Simulation summary

crystal	theory	remark	ideal work of separation (W_sep) [J m-2]	min(W_sep, 2γ_metal) [J m-2]	angle of contact [degrees]
Nb2O5(100) (B-type pentoxide type) with a La(111) overlayer	r²SCAN+rVV10	this method failed its lab check	2.63	1.70	0